Simulation summary

Crystal	Symmetry	Case	Method	Workfunction [eV]
NiMgP	Pnma	(101) facet, no spin	r²SCAN	3.6
Ti$_3$N$_2$	R$\bar{3}$c	(01$\bar{1}$2) facet	GGA-PBEsol	3.1